First-principles data

ZrSe$_3$ (zirconium triselenide), 2D sheet by DFT (PBEsol) => VBM depth below vacuum 5.20 eV
HfS$_2$ (hafnium disulfide), 2D sheet by HSE06@PBE => VBM depth below vacuum 6.85 eV
NiSbS$_3$, 2D sheet by MS2 (remark: doubtful: a missing or small moment may come from starting with too little spin, or none) => VBM depth below vacuum 5.17 eV
SnSc$_2$Te$_4$, 2D sheet by DFT (PBEsol) => VBM depth below vacuum 5.04 eV
GeSSe, 2D sheet, at the lattice parameters of SnSSe by hybrid DFT (HSE06) => VBM depth below vacuum 6.86 eV
W$_2$S$_3$Se, 2D sheet by DFT (PBEsol) (remark: doubtful) => VBM depth below vacuum 5.35 eV
Hf3ZrSe7Te, sheet, +2.4% biaxial strain in its plane by DFT (PBE) => VBM depth below vacuum 5.21 eV
WSeTe, 2D sheet, uniaxial ε = -0.5% along the shortest lattice translation by DFT (PBEsol) => VBM depth below vacuum 4.85 eV
TaNbSe2S2I4, sheet by DFT (PBEsol) => VBM depth below vacuum 5.07 eV
ZrS$_2$ (zirconium disulfide), 2D sheet by DFT (PBEsol) => VBM depth below vacuum 6.37 eV
InCl (indium(I) chloride), 2D sheet by DFT (LDA) => VBM depth below vacuum 5.29 eV
BiSbSe$_3$, 2D sheet by DFT (LDA) => VBM depth below vacuum 5.72 eV
SnGeSe$_4$, 2D sheet, biaxial in-plane strain ε = +1.2% by SCAN => VBM depth below vacuum 6.11 eV
ScSbSe$_2$Te, 2D sheet by DFT (LDA) (remark: doubtful) => VBM depth below vacuum 5.28 eV
Hf$_2$ZrSe$_6$, 2D sheet, biaxial in-plane strain ε = +3% by DFT (PBE) => VBM depth below vacuum 5.68 eV
InGaSe$_2$, 2D sheet, uniaxial ε = +2% along the shortest lattice translation by DFT (LDA) (remark: doubtful) => VBM depth below vacuum 6.10 eV